Simulation summary

Within rVV10, NbMn₂Te₆ in C2/m (+0.8% biaxial strain parallel to (010)) is found to have a theoretical band gap of 0.0 eV. Within r2SCAN+D3(BJ), Be₂Br₃I in Cm (at the lattice parameters of Be₂Cl₃I) is found to have a theoretical band gap of 5.1 eV. Within HSEsol, Pu₄SeS₃ in Pm-3m is found to have a theoretical band gap of 0.0 eV. Ta3Ru in P4/mmm (+0.75% biaxial strain in the (001) plane) was studied in optPBE-vdW, where its theoretical band gap equals 0.0 eV.